DFT results

formula & space group & system & functional & remark & result \\
\hline
zinc-blende GaAs & F-43m & +2% biaxial strain in the (001) plane & SevenNet-0 (machine-learned potential) & - & strain energy E$_s$ 4.822 meV/atom; average in-plane stress (σ$_{xx}$ + σ$_{yy}$)/2 (tensile > 0) 1.607 GPa \\
CaH2 & Pnma & on the lattice of SrH2 & HSE06@PBE & - & calculated smallest direct gap 4.810 eV \\
Sn$_2$NiAg & P-3m1, No. 164 & - & SevenNet-0 (machine-learned potential) & - & C$_{44}$ 29.78 GPa; ν$_{VRH}$ 0.385; longitudinal wave velocity of the polycrystalline aggregate 3.722 km/s; polycrystalline shear wave velocity 1.612 km/s; Debye temperature (elastic) 198.2 K \\
β-gallium oxide & C2/m, No. 12 & +1.5% biaxial strain in the (001) plane & PBE+D3(BJ) & - & strain energy E$_s$ 4.694 meV/atom; average in-plane stress (σ$_{xx}$ + σ$_{yy}$)/2 (tensile > 0) 4.450 GPa \\
FeMgO$_2$ & R-3m, No. 166 & +2% uniaxial strain along [1-100] & LDA & - & magnetic moment per atom 1.00 μB/atom \\
Pb2STe & R-3m & +1% biaxial strain in the (11-20) plane & PBEsol & - & cell parameter a 4.384 angstrom; c 21.53 angstrom; density ρ 8.051 g/cm³; average nearest-neighbor distance ⟨d$_{NN}$⟩ 3.033 angstrom; shortest Te nearest-neighbour distance 3.199 angstrom; first-shell Te bond distance (max.) 3.215 angstrom \\
Ga$_3$Zr & I4/mmm, No. 139 & on the lattice of TaGa3 & PBEsol & - & near-Fermi-level density of states (DOS, window half-width ≈ 0.2 eV) 0.270 states/eV per atom; average v$_F$ 7.241 10⁵ m/s; ħω_p (directional average) 5.204 eV; ω$_p$ (basal plane) 5.313 eV; ħω_p,c 4.978 eV; direction-averaged ρλ 14.56 10⁻¹⁶ Ω m² \\
In$_5$B$_2$N$_7$ & R3m, No. 160 & - & GFN1-xTB (tight binding) & without LO-TO splitting & highest phonon wavenumber at q = 0 (without LO–TO splitting) 1053 cm-1 \\